Computed values

## Mg4SrSb (Cmcm)
PBEsol results
heat of formation: -0.35 eV/atom

## PtCaP (I4_1md)
r2SCAN results
heat of formation: -1.27 eV/atom

## Th3Pd5 (P-62m)
r2SCAN+rVV10 results
heat of formation: -0.87 eV/atom

## CaZnGa (P-6m2)
PBEsol results
heat of formation: -0.42 eV/atom

## TcSc (Pmma)
r2SCAN results
heat of formation: -0.03 eV/atom

## Rh2Ti (Pnma)
r2SCAN results
heat of formation: -0.79 eV/atom

## CuGe2P2 (P1)
r2SCAN results
heat of formation: -0.06 eV/atom

## SrAgO2 (Cmcm)
r2SCAN+rVV10 results
heat of formation: -1.64 eV/atom

## SrSb4 (Im-3m)
r2SCAN+rVV10 results
heat of formation: 0.17 eV/atom

## Sc3Ga3Al2O12 (Ia-3d)
PBEsol results
heat of formation: -2.83 eV/atom

## Na3HS (R-3c)
rev-vdW-DF2 results
heat of formation: -0.74 eV/atom

## Ga2ZnSe4 (P-42m)
r2SCAN+rVV10 results
heat of formation: -0.75 eV/atom